When BaPbPtO3 (C2/m) is calculated with PBEsol, the formation energy is -1.41 eV per atom.

When Hf2WPd (P4/mmm) (+1.5% uniaxial strain along [110]) is calculated with PET-OMat-S (machine-learned potential), the volume is 18.5 Å³ per atom.